{"compound": "In₃Al₂As₅", "space_group": "Imm2", "system": "(100) face, 8.4 Å film", "method": "PBEsol", "γ_surf [J m-2]": 0.63}
{"compound": "AuInAsCl", "space_group": "Pmn2₁", "system": "(100) face, 4.1 Å film", "method": "SevenNet-l3i5 (machine-learned potential)", "γ_surf [J m-2]": 0.07}
{"compound": "HfMo₂Si₆", "space_group": "C222", "system": "(001) face, 13.0 Å film", "method": "PBEsol", "γ_surf [J m-2]": 2.26}
{"compound": "Al₂AsBi", "space_group": "R3m", "system": "(112̄0) face, 6.3 Å film", "method": "revPBE", "remark": "doubtful: it includes the strain energy of another functional's geometry", "γ_surf [J m-2]": 0.36}
{"compound": "MgHgS2", "space_group": "P4/mmm", "system": "(110) surface, 16.3 Å film", "method": "PET-OMAD-S (machine-learned potential)", "γ_surf [J m-2]": 0.29}
{"compound": "polar orthorhombic ZrO₂", "system": "(100) face, 5.3 Å film", "method": "PBEsol", "γ_surf [J m-2]": 1.28, "measured": "ZrO2 (monoclinic, P21/c): mean surface energy 3.4 J/m² (surface enthalpy, anhydrous surface, averaged over facets, calorimetry on nanoparticles)"}
{"compound": "bcc In", "system": "(001) face, 7.4 Å film", "method": "PET-OMat-S (machine-learned potential)", "γ_surf [J m-2]": 0.36, "measured": "In (I4/mmm): mean surface energy 0.6 J/m²"}
{"compound": "CoNiGeSi", "space_group": "P21/m", "system": "(001) surface, 11.7 Å film", "method": "PBEsol", "γ_surf [J m-2]": 1.95}
{"compound": "Hf₄C₃N", "space_group": "R3̄m", "system": "(112̄0) face, 6.5 Å film", "method": "PET-OMat-S (machine-learned potential)", "γ_surf [J m-2]": 3.09}
{"compound": "GaAl2As2Sb", "space_group": "Cm", "system": "(010) surface, 6.3 Å film", "method": "PBE", "γ_surf [J m-2]": 0.62}
{"compound": "aragonite-type LaBO₃", "system": "(010) face, 10.2 Å film", "method": "PBE+D3", "remark": "doubtful: it includes the strain energy of another functional's geometry", "γ_surf [J m-2]": 1.62}
{"compound": "CoNiCu", "space_group": "P3m1", "system": "(112̄0) face, 3.7 Å film", "method": "PBEsol", "γ_surf [J m-2]": 2.46}